When WGeSi in I4mm (+1.5% biaxial strain in the (001) plane) is calculated with DFT (r2SCAN), the average DOS within approximately ±0.2 eV of the Fermi level is 0.112 states/eV per atom. We ran revPBE on Zr₄CN₃ in Pm-3m (at p = 7.5 GPa) and found that its average DOS within approximately ±0.2 eV of the Fermi level is 0.294 states/eV per atom. When hexagonal nickel antimonide is calculated with DFT (r2SCAN), the average DOS within approximately ±0.2 eV of the Fermi level is 0.442 states/eV per atom and the ⟨v_F⟩ is 6.623 10⁵ m/s. We ran DFT-PBE on intermetallic YCuAl in P-62m and found that its average DOS within approximately ±0.2 eV of the Fermi level is 0.582 states/eV per atom. We ran DFT-PBEsol on ordered FeS₀.₅Se₀.₅ in P4mm (remark: doubtful) and found that its average DOS within approximately ±0.2 eV of the Fermi level is 0.646 states/eV per atom and its ⟨v_F⟩ is 2.661 10⁵ m/s. When intermetallic AuInSn in F-43m (cell parameters taken from PtInSn) is calculated with RPBE, the average DOS within approximately ±0.2 eV of the Fermi level is 0.317 states/eV per atom and the ⟨v_F⟩ is 11.10 10⁵ m/s. When B2 AgCd is calculated with DFT (LDA), the average DOS within approximately ±0.2 eV of the Fermi level is 0.243 states/eV per atom, the ⟨v_F⟩ is 14.78 10⁵ m/s, the polarization-averaged intraband plasma energy is 9.352 eV and the directionally averaged resistivity–mean free path product is 8.770 10⁻¹⁶ Ω m². We ran RPBE on intermetallic CaHfCd₆ in P4/mmm (-0.8% uniaxial strain parallel to [100]) and found that its average DOS within approximately ±0.2 eV of the Fermi level is 0.565 states/eV per atom. When Sr2HfMnO6 in P4/mmm (-1% uniaxial strain along [001]) is calculated with DFT-PBEsol (remark: not the ground state; doubtful), the average DOS within approximately ±0.2 eV of the Fermi level is 0.209 states/eV per atom and the DOS spin polarization near E_F is 84.27 %. We ran rev-vdW-DF2 on NiTe₂ (nickel ditelluride) in P-3m1 (cell parameters taken from PtTe₂) and found that its average DOS within approximately ±0.2 eV of the Fermi level is 0.564 states/eV per atom, its ⟨v_F⟩ is 5.031 10⁵ m/s, its free-carrier plasma energy in the c direction is 4.163 eV, its directionally averaged resistivity–mean free path product is 15.13 10⁻¹⁶ Ω m², its in-plane ρ_0 × λ (⊥ c) is 14.27 10⁻¹⁶ Ω m² and its c-axis resistivity scaling figure of merit (ρ_0λ) is 17.18 10⁻¹⁶ Ω m². When intermetallic MgAuZn₂ in Fm-3m is calculated with DFT-PBE, the average DOS within approximately ±0.2 eV of the Fermi level is 0.190 states/eV per atom and the ⟨v_F⟩ is 13.97 10⁵ m/s. We ran DFT-PBE on intermetallic MnCo₂Ni in Pmma (under uniaxial strain of +2% in the [010] direction, other dimensions fixed) and found that its average DOS within approximately ±0.2 eV of the Fermi level is 1.555 states/eV per atom, its DOS spin polarization near E_F is -1.75 %, its max. atomic spin moment m_s is 2.666 Bohr magnetons, its strain-induced change in total energy is 2.147 meV per atom and its uniaxial stress (tension positive) is 3.586 GPa. We ran optB86b-vdW on KAlNb₂O₆ (potassium aluminum niobium oxide) in P4/mmm and found that its average DOS within approximately ±0.2 eV of the Fermi level is 0.208 states/eV per atom. We ran DFT-PBE on VZrS₂Se₂ in P-3m1 ((0001)-plane biaxial strain: +1.5%) and found that its average DOS within approximately ±0.2 eV of the Fermi level is 0.461 states/eV per atom, its DOS spin polarization near E_F is 71.88 % and its max. atomic spin moment m_s is 1.368 Bohr magnetons. We ran DFT-PBEsol on ZrVSi₂ (zirconium vanadium silicide) in Pmmm and found that its average DOS within approximately ±0.2 eV of the Fermi level is 0.741 states/eV per atom. We ran PBE+D3(BJ) on AlBP₂ in P-3m1 (at p = 2 GPa) and found that its average DOS within approximately ±0.2 eV of the Fermi level is 0.292 states/eV per atom.